compound; space group; system; method; calculated band gap [eV]
Ag7Al intermetallic; P-1; -; HISS; 0.00
Sr2NH; Fd-3m; on the lattice of Sr2NF; HSE06; 2.56